A15 trichromium silicide | rSCAN | computed band gap 0.00 eV; vs expt.: band gap 0 eV (A15, metallic, no gap)
RuSeTe (space group Pmn2_1) | DFT-HSE06 | computed band gap 1.31 eV
chlorogermane (GeH3Cl) (space group Cmc2_1), at 1.5 GPa | evGW@r2SCAN | computed band gap 8.44 eV
MgSSe4Zn4 (space group I-4m2), +1% uniaxial strain along [001] | DD-r2SCANH | computed band gap 3.19 eV